crystal, system, functional, remark, result
α-aluminum oxide, "tantalum interstitial, charge -1, spin 1, about C1 symmetry, nucleus: Al with 6 O at 1.82 to 1.98 Å, 5.03 Å from the atom with the most spin", HSE, this charge is never the stable one; the ground state is unsure; the isotropic part lacks core polarization, ²⁷Al isotropic hyperfine coupling constant 9.87 MHz; ²⁷Al dipolar hyperfine coupling b (A_∥ = a_iso + 2b) 0.64 MHz
reaction H2* → 2 H* on Al-terminated RuAl(100) precovered with 7.4 CH3 per nm², 1.07 nm² of surface per periodic cell, harmonic transition-state theory on RPBE//rev-vdW-DF2, -, "log10 of the reverse rate constant in s⁻¹ at 300 °C, per site at unit coverages -1.4; log10 of the unblocked reaction probability per gas-surface encounter at 300 °C (no blocking by the layer) -13.2"
(101) surface of α-cristobalite SiO₂ with 4.9 Q³ silanols/nm², "band of the O-H stretch of weakly hydrogen-bonded OH bonded to Si (the higher in wavenumber of 2 such; 4 modes per cell), cell covering 1.6 square nanometres", rev-vdW-DF2, -, mean bond length ⟨r⟩ of the stretching bonds 0.976 angstrom
gas-phase dissociative ionization e⁻ + CoCp(C2Me2)(CO) → CoCp(CO)⁺ + MeC≡CMe + 2 e⁻, C2Me2: 2-butyne, r²SCAN-D4//ωB97X-D3(BJ), not checked against measurements; the double hybrid and the other functionals disagree; a ground state's spin is unsure, 0 K thermochemical threshold energy 8.89 eV